DFT results

- RbSrSb (P6_3/mmc): DFT (r2SCAN) Θ_D (elastic) 199.8 K
- MgGe2O5 (P-1): MACE-MPA-0 (machine-learned potential) (remark: without LO-TO splitting) highest-frequency Γ mode without LO–TO splitting 777 cm^-1
- Ir2AgCu4 (R3m): DFT (PBEsol) density of states within about 0.2 eV of the Fermi energy 0.629 states/eV per atom
- SnPt2S4Se2 (P3m1), +1.5% (0001) biaxial strain: HSE06+D3 computed direct band gap 1.585 eV, total energy per atom referenced to zero strain 5.550 meV per atom, mean in-plane stress σ_∥ (positive = tensile) 2.826 GPa
- BaNiCl6 (R-3m), pressurized to 1 GPa: hybrid DFT (HSE06) computed direct band gap 0.963 eV, median photon energy of the optical transitions 2.872 eV
- Mn5PtPdNi3 (Amm2): PET-OMat-S (machine-learned potential) polycrystalline shear modulus in the Voigt-Reuss-Hill approximation 48.20 GPa, polycrystalline Young's modulus (Hill) 129.6 GPa, Poisson's ratio ν_H in the Hill approximation 0.345, v_L (polycrystal) 4.682 km s⁻¹, speed of sound (shear waves, polycrystal) 2.280 km s⁻¹, Θ_D (elastic) 320.5 K
- LiNGeO (R-3): hybrid DFT (HSE06) cell volume per atom 13 Å3/atom
- ordered Ga0.25Al0.75N (C2/m): r²SCAN+D4 electron effective mass m* 0.40 m_e
- SrZrSb2 (R-3m): MVS density of states within about 0.2 eV of the Fermi energy 0.152 states/eV per atom, avg. Fermi velocity v_F 5.330 10⁵ m/s
- Ti5Cu6Al (Immm): HSE12 density of states within about 0.4 eV of the Fermi energy 0.387 states/eV per atom, spin polarization P close to the Fermi level -11.36 %, maximum site-projected spin moment 1.160 μB
- NbZrB2 (Amm2): DFT (r2SCAN) density of states within about 0.2 eV of the Fermi energy 0.340 states/eV per atom, avg. Fermi velocity v_F 5.175 10⁵ m/s
- Fr2AsOF5 (I4mm): hybrid DFT (HSE06) (remark: doubtful) directional harmonic mean hole mass ⟨1/m_h*⟩⁻¹ 2.858 m_e
- In3Ga2AlP6 (Pm), at 1.5 GPa: DFT (r2SCAN) cell length a 5.650 Å, lattice parameter b 3.980 Å, c-axis lattice parameter 11.98 Å, density ρ 4.295 g/cc, mean NN distance 2.393 Å, smallest first-neighbour distance of indium 2.507 Å
- Hf3Co4Al (R-3m), keeping the Hf3Ru4Al lattice: DFT (r2SCAN) second-order elastic constant C33 229.9 GPa, second-order elastic constant C44 73.45 GPa, maximum site-projected spin moment 1.329 μB, Poisson's ratio ν_H in the Hill approximation 0.221, v_L (polycrystal) 4.609 km s⁻¹, speed of sound (shear waves, polycrystal) 2.760 km s⁻¹
- CrIr3 (Pm-3m): DFT (r2SCAN) cell length a 3.812 Å, density ρ 18.84 g/cc, mean NN distance 2.696 Å [experiment: a = 3.801 Å (α', ordered Cu3Au type)]
- Ca4Zr3O10 (I4/mmm), pressurized to 6 GPa: DFT (PBEsol) directional harmonic mean hole mass ⟨1/m_h*⟩⁻¹ 1.330 m_e